crystal & symmetry & theory & remark & mixing energy relative to WCu$_{4}$ and CrCu$_{4}$ in the R$\bar{3}$m structure [meV per atom] \\
\hline
CrWCu8 & P2/m & HSE06 & doubtful: the cell and its end members may not have kept one structure & -21.75 \\